Within HSE06-D3//r2SCAN+rVV10, β-Si3N4(0001) with 6.0 F and 6.0 NH per nm² and adsorbed NF3 (coverage 0.67 per nm², intact) (remark: not checked against measurements) is found to have an adsorption energy (negative if bound) of -0.17 eV.
Within RPBE//rev-vdW-DF2, the Si-terminated MoSi2(10-11) slab (hexagonal bulk structure) with HCN adsorbed (remark: the same calculation in rev-vdW-DF2 missed its lab check) is found to have an adsorption energy (negative if bound) of -1.16 eV and a formation energy (against CH4(g), NH3(g) and H2(g)) of 2.04 eV.